{"compound": "antipolar orthorhombic (Pbca) Hf0.5Zr0.5O2 with uncompensated vacancies on 1.56% of the O sites", "system": "clamped to the polar phase's (001) plane at +2% biaxial strain, in its own lowest orientation, one quasi-random Hf16Zr16O63 cell", "method": "r²SCAN", "remark": "not checked against measurements", "ΔE vs. polar Pca21 film [meV per formula unit]": -16.8}
{"compound": "N2 Ta1 Ti1", "space_group": "I41/amd, no. 141", "system": "vacancy-mediated Au diffusion, ordered compound, not a random alloy, X_N–V_N pair (X = migrating atom)", "method": "RPBE on r²SCAN geometries", "remark": "the same calculation in r2SCAN missed its lab check; diffusion in real samples may be far faster", "activation energy of diffusion with equilibrium vacancies, referenced to N2 [eV]": 3.62}